Task: estimate the transition-state theory on ωB97M-V//r2SCAN+rVV10 result for the reaction C6H6N* + H2O → aniline + OH* at a full inhibitor layer of aniline (bound by aniline + OH* → C6H6N* + H2O; 2.3 per nm²) on hydroxylated monoclinic ZrO2(-111), with 4.5 bridging OH per nm² (1.33 nm² cell, gas at 10 Pa) (remark: r2SCAN+rVV10 missed its lab check on layers' densities and losses).
Answer: common logarithm of the net per-site reaction rate in s⁻¹ at 150 °C, competition from other reactions ignored -0.5, common logarithm of the net per-site reaction rate in s⁻¹ at 250 °C, competition from other reactions ignored 3.1, common logarithm of the net per-site reaction rate in s⁻¹ at 350 °C, competition from other reactions ignored 4.2 and common logarithm of the net per-site reaction rate in s⁻¹ at 450 °C, competition from other reactions ignored 4.2

Task: estimate the a mean-field microkinetic model on RPBE//rev-vdW-DF2 (worse than guessing on published processes) result for thermal-mode ALD of Al3Ti, step 1 TiF4, step 2 AlCl3, step 3 H2, on the Al-terminated Al3Ti(110) growth surface (doses: 10 Pa for 2 s then 100 Pa for 10 s then 100 Pa for 10 s, with 5 s purges) (remark: this model missed its lab check; saturation is unsure, as dense layers rebuild the surface; no growth of Al3Ti; that may be false, as this functional puts deposition too far uphill).
Answer: net Al gain per ALD cycle at a substrate temperature of 100 °C 0.00 atoms/nm², net Ti gain per ALD cycle at a substrate temperature of 100 °C 0.00 atoms/nm², net Al gain per ALD cycle at a substrate temperature of 200 °C -0.21 atoms/nm² and net Ti gain per ALD cycle at a substrate temperature of 200 °C -0.070 atoms/nm²